rev-vdW-DF2//r2SCAN+rVV10 predicts that the ligand transfer F* + Si(CH3)4 → CH3* + SiF(CH3)3, which hands CH3 to a top Y atom (originally bonded to 3 O and 3 F) on fluorinated bixbyite Y₂O₃(111), F areal density 3.1 × 10¹⁴ cm⁻² (1.94 nm² surface cell) (remark: r2SCAN+rVV10 missed its lab check on barriers; the reagent may bind far more strongly at the surface's O) has an activation barrier relative to the adsorbed state of 2.88 eV and an overall activation energy with desorption included, taken as the largest climb from any state to a later one of 2.88 eV.
r2SCAN+rVV10 predicts that the reaction Sn-O-H* + Ti(OMe)4 → Sn-O-Ti(OMe)3* + MeOH (next cycle's ligand exchange; following O-H* + SnCl4 → O-SnCl3* + HCl and then O-SnCl3* + H2O → O-SnCl2(OH)* + HCl and then O-SnCl2(OH)* + H2O → O-SnCl(OH)2* + HCl and then O-SnCl(OH)2* + H2O → O-Sn(OH)3* + HCl; the grafted Sn is bonded to one O and one OH of the surface) on α-cristobalite SiO2(101) with 4.9 single silanols per nm² (1.63 nm² cell) (remark: this method missed its lab check on barriers; a lower path may exist; other bonds change too; the starting surface has a lower form) has an energy barrier relative to the adsorbed reactants of 0.76 eV, a TS energy relative to isolated reactants of -1.33 eV, a transition-state energy relative to the adsorbed products of 0.26 eV and an effective barrier with desorption included (largest climb from any state to a later one along the reaction path) of 1.63 eV.
r2SCAN+rVV10 gives the etch step SF6(g) → F (on 1 Hf) + SF5 (on 1 Hf and 1 O) (SF6 breaking its S-F bond) on uncovered amorphous HfO₂ surface (1.19 nm² surface cell) (remark: not checked against measurements; a lower path may exist; one patch of a glass that a learned potential made) an activation barrier relative to the adsorbed state of 1.41 eV, a transition state energy with respect to the separated reactants of 0.83 eV, a backward reaction barrier of 2.89 eV and an overall activation barrier (maximum energy increase from any state to a subsequent one) of 1.41 eV.
rev-vdW-DF2 on r2SCAN+rVV10 geometries gives the reaction Si-O + H2 → Si-H + H-O of one molecule with one Si-O bond in amorphous La₂Si₂O₇ network (at one 1.63 Å bond chosen for a low-energy saddle point, where the Si under attack has 4 O neighbours and the leaving O has 1 Si and 2 La, its other bonds lying at 99° and 124° to this one) (remark: barely checked against measurements; a learned potential made the glass; other bonds change too; probably about 0.2 eV too low, to judge by coupled cluster on molecules; the search is unsure in glasses with a metal; the highest of 2 saddles; includes the molecule's move from another atom, where it may react more easily; a higher saddle may lie on the way) an activation energy relative to the molecule's lowest-energy state next to the bond of 0.76 eV.
ωB97M-V//r2SCAN+rVV10 predicts that the reaction O-ZnMe* + H2O → O-Zn(OH)* + CH4 (co-reactant's ligand exchange; following O-H* + ZnMe2 → O-ZnMe* + CH4; the grafted Zn is bonded to one O and one OH of the surface) on bixbyite In₂O₃(111) with a bridging hydroxyl coverage of 3.4 OH/nm² (1.78 nm² surface cell) (remark: r2SCAN+rVV10 missed its lab check on barriers) has an activation barrier relative to the adsorbed state of 1.48 eV, an ETS relative to separated reactants of 0.44 eV and a barrier for the back reaction of the adsorbed products of 1.15 eV.
RPBE//r2SCAN+rVV10 predicts that the reaction Si2H6(g) → SiH3* + SiH3* (dissociative adsorption; SiH3 goes to the Al adatom and SiH3 to the Al rest atom) at an adatom and the nearest rest atom (bare Al and bare Al) on clean AlN(0001)-(2×2) surface with Al adatoms (1.00 nm² supercell) (remark: r2SCAN+rVV10 missed its lab check on barriers; one fragment hasn't reached its own site; the saddle may be that of another motion) has an energy barrier relative to the adsorbed reactants of 0.04 eV and a TS energy relative to isolated reactants of -0.03 eV.
RPBE//r2SCAN+rVV10 predicts that the etch step Br2(g) → Br (on a further Si) + Br (on a further Si), with the surface's Si-Si parted, and Si-H formed (the first reaction of Br2 near the Ge-Si back bond of (*Si)GeBr3) on hydrogen-terminated silicon (111) with one Si-H bond per top-layer atom (1.15 nm² surface cell) (remark: r2SCAN+rVV10 missed its lab check on barriers; another bond may react more easily) has an activation barrier relative to the adsorbed reactants of 1.02 eV, a TS energy relative to isolated reactants of 1.14 eV, a ΔE‡_rev of 0.31 eV and an overall reaction barrier, taken as the greatest climb from any state to one after it of 1.14 eV.
rev-vdW-DF2//r2SCAN+rVV10 gives the etch step NF3(g) → F (on 1 C) + NF2 (near the surface, with no covalent bond to it) (NF3 breaking its N-F bond) on adsorbate-free diamond(100)-(2×1) with symmetric dimers (1.01 nm² surface cell) (remark: not checked against measurements; its electronic state is in doubt; r2SCAN+rVV10's magnetism here may be an artefact) an activation barrier relative to the adsorbed reactants of 0.26 eV, a TS energy relative to isolated reactants of 0.11 eV and an overall reaction barrier, taken as the greatest climb from any state to one after it of 0.26 eV.